DFT results

According to SG4, Ta3B2 [P4/mbm] (-3% (110) biaxial strain) has a DOS within ~0.2 eV of EF of 0.270 states/eV per atom, an E_strained − E_unstrained of 41.70 meV atom⁻¹ and a mean in-plane stress σ∥ (positive = tensile) of -18.87 GPa.